Computed values

## tetragonal Au3Pd [I4/mmm]
r²SCAN results
volume: 16.8 Å³ per atom

## monoclinic C4Sc4Ta [C2/m]
r²SCAN results
density: 5.47 g/cm³
energy above competing phases: 11 meV/atom
cohesive energy: 6.76 eV/atom
states at Fermi level: 0.11 per eV per atom